Formula; Case; Theory; Remark; Result
reaction Al(acac)(CH3)* → Al(acac)* + CH3* on Al/Sc-terminated Al3Sc(111); acac: acetylacetonate; rev-vdW-DF2; this method missed its lab check; activation barrier from the adsorbed reactant 1.10 eV
the reaction Hf(NH)Cl4* → Hf(NH)Cl3* + Cl* on Hf/N-terminated HfN(100); -; optB88-vdW//rev-vdW-DF2; "the same calculation in rev-vdW-DF2 missed its lab check; the program warned about an electronic state; the barrier may be too low, as DFT didn't follow the whole path"; activation barrier from the adsorbed reactant 0.53 eV
cyclo[C(CH2CH3)CH2CH2CH2CH]* + * → cyclo[C(CH2CH3)CH2CH2CHCH]* + H* on NiAl(110) (Al/Ni-terminated); -; rev-vdW-DF2; this method missed its lab check; "activation barrier from the adsorbed reactant 1.13 eV; energy of the transition state relative to the gas-phase reactant 0.43 eV"
CH3CHCH* dissociation to CH3CCH* + H* on the RhAl(110) surface exposing both Al and Rh; -; r2SCAN+rVV10//rev-vdW-DF2; the same calculation in rev-vdW-DF2 missed its lab check; activation barrier from the adsorbed reactant 0.66 eV
*CH3NCH → *CH3NC + *H over Mo(321); -; r2SCAN+rVV10//rev-vdW-DF2; the same calculation in rev-vdW-DF2 missed its lab check; activation barrier from the adsorbed reactant 0.58 eV
reaction Ta(cyclo[CCHCHCHCH])* → Ta* + cyclo[CCHCHCHCH]* on N-terminated ε-TaN(10-11); -; rev-vdW-DF2; "this method missed its lab check; a much lower path may exist"; activation barrier from the adsorbed reactant 2.51 eV
Ni(CO)3(ads) → Ni(CO)2(ads) + CO(ads) on NiSi2(111) with Si termination; -; optB88-vdW//rev-vdW-DF2; "the same calculation in rev-vdW-DF2 missed its lab check; the saddle has no imaginary mode on a rigid slab; the top lies below the separated reactants or products"; activation barrier from the adsorbed reactant 0.26 eV
*PF2 → *PF + *F over Rh(211); -; optB88-vdW//rev-vdW-DF2; the same calculation in rev-vdW-DF2 missed its lab check; activation barrier from the adsorbed reactant 0.50 eV
H transfer from adsorbed SiH3OC(CH3)(CHC(CH3)(O)) to the Si-terminated PtSi(011) surface (lattice constants b < a < c) to give SiH2OC(CH3)(CHC(CH3)(O))* and H*; -; optB88-vdW//rev-vdW-DF2; "the same calculation in rev-vdW-DF2 missed its lab check; a lower, chelated state may have been missed"; activation barrier from the adsorbed reactant 0.52 eV
SiHBr2* → SiHBr* + Br* on the Si-terminated C54-TiSi2(111) surface; -; r2SCAN+rVV10//rev-vdW-DF2; "the same calculation in rev-vdW-DF2 missed its lab check; the saddle has no imaginary mode on a rigid slab"; activation barrier from the adsorbed reactant 0.08 eV
CH3CH(ads) → CH3(ads) + CH(ads) on Al3Ti(110) with Al termination; -; r2SCAN+rVV10//rev-vdW-DF2; the same calculation in rev-vdW-DF2 missed its lab check; activation barrier from the adsorbed reactant 1.38 eV
the reaction CH2OH* → CH2* + OH* on Cu(111); -; optB88-vdW//rev-vdW-DF2; the same calculation in rev-vdW-DF2 missed its lab check; activation barrier from the adsorbed reactant 0.96 eV